Crystal, System, Theory, Remark, Result
interstitial H in the Si3N4/Si(001) interface region, "1.6 Å into the Si from interface 2, bonded to 2 Si at charge +1, bonded to 1 Si at charge -1", HISS, one site in one model; a metastable level in HSE06; the same calculation in HSE06 missed its lab check, "trap energy E_T − E_V for the 0/-1 transition, referenced to the Si valence band 1.38 eV"
an O vacancy near the interface of HfO2/SiO2 on Si(001), "2.7 Å into the amorphous HfO2 from interface 2, the first interface of SiO2 with HfO2, at a site bonded to 3 Hf", TASK, one site in one model; the same calculation in HSE06 missed its lab check, "trap energy E_T − E_V for the +1/0 transition, referenced to the Si valence band 0.68 eV"
oxygen vacancy near the Al2O3/Si(001) interface, "d = 2.8 Å into a-Al2O3 from interface #1, Si(001) (upper face)/Al2O3, site CN = 3 (to Al)", TASK, one site in one model; a nearby site is lower; a lower state of another sort isn't counted; a lower structure may be missing; the same calculation in HSE06 missed its lab check, "trap energy E_T − E_V for the +2/0 transition, referenced to the Si valence band 0.85 eV"
interstitial H in the Si4O5N2/Si(001) interface region, "amorphous Si4O5N2 layer, 1.9 Å away from interface 2, bonded to 1 nitrogen when the charge is +1 and to 1 silicon when it is -1", TASK, one site in one model; its depth differs with its charge; the same calculation in HSE06 missed its lab check, "trap energy E_T − E_V for the +1/-1 transition, referenced to the Si valence band 0.75 eV"